Calculated properties

Crystal & Symmetry & System & Functional & Remark & Result \\
\hline
diamond cubic Si & Fd-3m, no. 227 & cobalt at a substitutional site, net magnetization 1 μB (q = 0), 2 μB (q = -1) & DD-r2SCAN & may be a broken-symmetry spin state; such values missed their lab check & vertical photoluminescence energy for electron capture at charge 0 0.45 eV; vertical photoionization energy for electron emission from charge state -1 0.69 eV; vertical photoluminescence energy for hole capture at charge -1 0.46 eV; E_opt (vertical), hole photoionization to the valence band from charge 0 0.70 eV \\
monoclinic HfO2 & - & silver atom occupying a hafnium lattice site, spin state with total moment 1 μB for defect charge +2 and 0 μB for defect charge +1, metastable form of the defect at charge +1 & DD-r2SCAN & such values missed their lab check & vertical photoluminescence energy for electron capture at charge +2 4.63 eV \\
4H-SiC & - & interstitial iron, net magnetization 1 μB (q = -1), 0 μB (q = -2) & DD-r2SCAN & such values missed their lab check & vertical photoluminescence energy for electron capture at charge -1 0.08 eV; vertical photoionization energy for electron emission from charge state -2 0.76 eV; vertical photoluminescence energy for hole capture at charge -2 2.74 eV; E_opt (vertical), hole photoionization to the valence band from charge -1 3.42 eV \\
β-Ga2O3 & - & technetium atom occupying a gallium lattice site, gallium site having 6 oxygen neighbours, mean distance 2.00 Å, excess of spin-up over spin-down worth 1 μB at charge +3 and 2 μB at charge +2, charge +3 relaxed to a metastable form & DFT (r2SCAN) & one charge would lose its carrier to a band; such energies were too low in their lab check & vertical photoluminescence energy for electron capture at charge +3 2.51 eV \\
wurtzite GaN & - & antisite nitrogen on the gallium sublattice, spin state with total moment 0 μB for defect charge 0 and 1 μB for defect charge -1, metastable form of the defect at charge 0 & hybrid DFT (HSE06) & such energies were too low in their lab check & vertical photoluminescence energy for electron capture at charge 0 0.43 eV; vertical photoionization energy for electron emission from charge state -1 1.94 eV; vertical photoluminescence energy for hole capture at charge -1 1.27 eV; E_opt (vertical), hole photoionization to the valence band from charge 0 2.79 eV \\
beta-Si3N4 & P63/m, no. 176 & interstitial gold, net magnetization 1 μB (q = 0), 0 μB (q = -1) & DD-r2SCAN & such values missed their lab check & vertical photoluminescence energy for electron capture at charge 0 1.95 eV; vertical photoionization energy for electron emission from charge state -1 3.72 eV; vertical photoluminescence energy for hole capture at charge -1 3.23 eV; E_opt (vertical), hole photoionization to the valence band from charge 0 5.00 eV \\
low quartz (SiO2) & - & interstitial copper, spin state with total moment 1 μB for defect charge +2 and 0 μB for defect charge +1, metastable form of the defect at charge +1 & hybrid DFT (HSE06) & such energies were too low in their lab check & vertical photoluminescence energy for electron capture at charge +2 5.10 eV; vertical photoionization energy for electron emission from charge state +1 7.63 eV; vertical photoluminescence energy for hole capture at charge +1 0.20 eV; E_opt (vertical), hole photoionization to the valence band from charge +2 2.72 eV \\